Calculations on Ga4AlP2Bi3 (space group Cm) with HSE12s yield a computed band-gap energy of 0.00 eV.

With r2SCAN, we obtain for tetragonal TaMo2W3 (space group P4/mmm) (lattice fixed to that of TaNb2W3) a N(E) within ~0.2 eV of E_F of 0.416 states/eV per atom, a free-carrier plasma energy averaged over all directions of 6.370 eV, a ħω_p,ab of 6.457 eV, a bare c-axis plasma frequency ω_p,c of 6.191 eV, an orientation-averaged ρλ product of 10.02 10⁻¹⁶ Ω m² and an ab-plane ρ × λ of 9.912 10⁻¹⁶ Ω m².

With PET-MAD-S 1.6 (machine-learned potential), we obtain for monoclinic Ga4N3P (space group Cm) an atomic volume of 13.4 Å^3/atom.

With r2SCAN, we obtain for tetragonal Ba2TaSnO6 (space group P4/mmm) an atomic volume of 14.5 Å^3/atom.

With HSE06+BSE, we obtain for trigonal SrBi2O6 (space group P-31m) (at 6 GPa) an electron–hole binding energy of the lowest direct excitonic state of 0.497 eV and a refractive index at λ = 589 nm from the Bethe–Salpeter equation of 2.267.

Calculations on CaCdSn (space group P63mc) (on the lattice of SrCdSn) with PBEsol yield a N(E) within ~0.2 eV of E_F of 0.134 states/eV per atom.

Calculations on monoclinic CaS2 (space group C2/c) with HSE06 yield a computed band-gap energy of 2.30 eV.

With mBJ, we obtain for Cs2O (space group Fm-3m) a computed band-gap energy of 3.11 eV. In the lab, Cs2O (R-3m) shows a band gap of 2.0 eV.

With rVV10, we obtain for triclinic In6Te3Se2S (space group P1) a bulk modulus B of 25 GPa.

With r2SCAN, we obtain for SrPbWO6 (space group P312) a unit-cell parameter a of 5.490 angstrom, a lattice parameter c of 5.230 angstrom, a density ρ of 6.991 g/cm^3 and an average distance from each atom to its closest neighbor of 2.027 angstrom.

With PET-OMAD-S (machine-learned potential), we obtain for monoclinic Pb2Ge3C (space group Cm) a Voigt–Reuss–Hill shear modulus of 24.40 GPa, a VRH Young's modulus of 64.11 GPa, a ν_H of 0.314, an isotropic aggregate V_P of 3.462 km/s, a transverse sound velocity v_t of the polycrystalline aggregate of 1.803 km/s and a θ_D from elastic constants of 208.9 K.

With rSCAN, we obtain for cubic Cu3PS4 (space group P-43m) a formation energy per atom of -0.35 eV per atom.